Calculated properties

compound; space group; theory; atomic volume [Å³ per atom]
Ca₆Co₉Ni₄Pb; I4/mcm; r²SCAN; 18
Sc₂V₇O₁₀; P1; r2SCAN+U; 11